With transition-state theory on HSE06-D3(BJ)//r2SCAN+rVV10, we obtain for the etch step (*O)3Si(CH3) + HF(g) + HF(g) → (*O)3SiF + CH4(g) + HF(g) (HF replacing CH3, with a second HF as the proton's relay) on amorphous SiO2 with 4.1 Si-CH3 per nm² (at the Si that starts bonded to O at 1.62, O at 1.64, O at 1.67 and C at 1.85 Å, whose 1.85 Å bond breaks, 1.45 nm² cell) (remark: r2SCAN+rVV10 missed its lab check on barriers; may include the release of crowding strain; one patch of a glass that a learned potential made; one site of one small amorphous model) a log10(k/s⁻¹) for barrier crossing from the adsorbed state at 25 °C of -27.9, a log10(k/s⁻¹) for barrier crossing from the adsorbed state at 250 °C of -11.2 and a log10(k/s⁻¹) for barrier crossing from the adsorbed state at 600 °C of -2.3.

With transition-state theory on HSE06-D3(BJ)//r2SCAN+rVV10 with a ωB97M-V cluster correction, we obtain for the reaction GeCl2(g) + H* → GeHCl2* (insertion in a surface bond) at a surface Ge atom next to Ge on hydrogen-terminated Si(001)-2×1 surface (computational cell spanning 2.36 nm^2) (remark: not checked against measurements) a log10(k/s⁻¹) from the adsorbed state at 800 °C of 6.5 and a log10(k/s⁻¹) from the adsorbed state at 1000 °C of 7.5.

Calculations on the reaction GeH4(g) → GeH3* + H* (dissociative adsorption) at the two atoms of one dimer (bare Si and bare Si) on Si(001)-(2×1) with all other surface sites capped by H (2.36 nm² simulation cell) with transition-state theory on HSE06-D3(BJ)//r2SCAN+rVV10 with a ωB97M-V cluster correction (remark: r2SCAN+rVV10 missed its lab check on barriers) yield a log10(k/s⁻¹) from the adsorbed state at 800 °C of 10.2 and a log10(k/s⁻¹) from the adsorbed state at 1000 °C of 10.5.

With transition-state theory on HSE06-D3(BJ)//r2SCAN+rVV10, we obtain for the reaction O-H* + Hf(NMe2)4 → O-Hf(NMe2)3* + HNMe2 (first ligand exchange) on hydroxylated m-ZrO2(-111) (4.5 bridging OH nm⁻²) (1.33 nm² simulation cell) (remark: r2SCAN+rVV10 missed its lab check on barriers) a log10(k/s⁻¹) from the adsorbed state at 100 °C of 11.5, a log10(k/s⁻¹) from the adsorbed state at 200 °C of 11.9, a log10(k/s⁻¹) from the adsorbed state at 300 °C of 12.1 and a log10(k/s⁻¹) from the adsorbed state at 400 °C of 12.2.

With transition-state theory on r2SCAN+rVV10, we obtain for the reaction O-H* + O-Hf(OH)3* → (O)2Hf(OH)2* + H2O (condensation; following O-H* + HfCl4 → O-HfCl3* + HCl and then O-HfCl3* + H2O → O-HfCl2(OH)* + HCl and then O-HfCl2(OH)* + H2O → O-HfCl(OH)2* + HCl and then O-HfCl(OH)2* + H2O → O-Hf(OH)3* + HCl; the grafted Hf is bonded to one O and two OH of the surface) on OH-terminated α-Al2O3(0001) with a bridging-OH coverage of 15.3 per nm² (1.37 nm² simulation cell) (remark: not checked against measurements; the products lie above the transition state) a log10 of k in 1/s for the activated step at a temperature of 100 °C of 5.6, a log10 of k in 1/s for the activated step at a temperature of 200 °C of 7.1, a log10 of k in 1/s for the activated step at a temperature of 300 °C of 8.2 and a log10 of k in 1/s for the activated step at a temperature of 400 °C of 8.9.

Calculations on the etch step (*Ge)2(*GeF)GeF → (*Ge)2GeF2 + *Ge (F moving from its neighbour; once the site has reacted with 1 F2) on clean Ge(100)-p(2×2) with buckled dimers (in-plane supercell area: 1.28 nm2) with transition-state theory on rev-vdW-DF2//r2SCAN+rVV10 (remark: r2SCAN+rVV10 missed its lab check on barriers) yield a log10 of the rate constant of the barrier-crossing step at 25 °C, with k in s⁻¹ of -7.7, a log10 of the rate constant of the barrier-crossing step at 250 °C, with k in s⁻¹ of 1.1 and a log10 of the rate constant of the barrier-crossing step at 600 °C, with k in s⁻¹ of 5.9.

With transition-state theory on rev-vdW-DF2//r2SCAN+rVV10, we obtain for the reaction O-H* + WF6 → O-WF5* + HF (first ligand exchange) on hydroxylated monoclinic HfO2(001), with 7.6 bridging OH per nm² (computational cell spanning 1.06 nm^2) (remark: r2SCAN+rVV10 missed its lab check on barriers; a barrierless path may exist; other bonds change too; the saddle may be that of another motion) a log10 of the rate constant of crossing the barrier in s⁻¹ (from an intermediate, 400 °C) of 5.8.

With transition-state theory on ωB97M-V//r2SCAN+rVV10, we obtain for the reaction SiH2Cl2(g) → SiH2Cl* + Cl* (dissociative adsorption; SiH2Cl goes to the C atom and Cl to the Si atom) at the two atoms of one dimer (bare Si and bare C) on Si(001)-(2×1) with all other surface sites capped by H (2.36 nm² simulation cell) (remark: r2SCAN+rVV10 missed its lab check on barriers) a log10(k/s⁻¹) from the adsorbed state at 800 °C of 11.6 and a log10(k/s⁻¹) from the adsorbed state at 1000 °C of 11.7.

Calculations on the reaction Sb (adatom) + As (top layer) → Sb (top layer) + As (adatom) (an adatom's exchange into the top layer) on clean (110) surface of InAs (1.57 nm² simulation cell) with transition-state theory on RPBE//r2SCAN+rVV10 (remark: not checked against measurements; a lower path may exist) yield a log10 of k in 1/s for the activated step at a temperature of 400 °C of 5.9, a log10 of k in 1/s for the activated step at a temperature of 550 °C of 7.1 and a log10 of k in 1/s for the activated step at a temperature of 700 °C of 7.9.

Calculations on the reaction S-H* + MoO2Cl2 → S-MoO2Cl* + HCl (first ligand exchange) on zinc-blende ZnS(110), with one H2S for each top Zn, a third of them split into SH and H (1.22 nm² simulation cell) with transition-state theory on r2SCAN+rVV10 (remark: this method missed its lab check on barriers; the reference surface relaxed to a lower form) yield a log10(k/s⁻¹) from the adsorbed state at 300 °C of 6.8 and a log10(k/s⁻¹) from the adsorbed state at 400 °C of 7.7.

Calculations on the reaction N-H* + N-TiCl3* → (N)2TiCl2* + HCl (later ligand exchange; following N-H* + TiCl4 → N-TiCl3* + HCl; the grafted Ti is bonded to one N and two NH of the surface) on TiN(111), with a full layer of NH in the places of the next N (0.93 nm² simulation cell) with transition-state theory on RPBE//r2SCAN+rVV10 (remark: r2SCAN+rVV10 missed its lab check on barriers; the products lie above the transition state) yield a log10[k(100 °C)/s⁻¹], starting from an intermediate of 7.6, a log10[k(200 °C)/s⁻¹], starting from an intermediate of 8.7, a log10[k(300 °C)/s⁻¹], starting from an intermediate of 9.4 and a log10[k(400 °C)/s⁻¹], starting from an intermediate of 9.9.

Calculations on the etch step *MoF4 + *F → MoF5(g) (the Mo is an adatom, and takes F from the terrace) on Mo(110) with 3.6 F/nm² on the terrace (in-plane supercell area: 1.12 nm2) with transition-state theory on rev-vdW-DF2//r2SCAN+rVV10 (remark: not checked against measurements; a higher saddle may lie on the way; its electronic state is in doubt; the products lie above the transition state) yield a log10 of the rate constant of the barrier-crossing step at 25 °C, with k in s⁻¹ of -2.9, a log10 of the rate constant of the barrier-crossing step at 250 °C, with k in s⁻¹ of 3.7 and a log10 of the rate constant of the barrier-crossing step at 600 °C, with k in s⁻¹ of 7.2.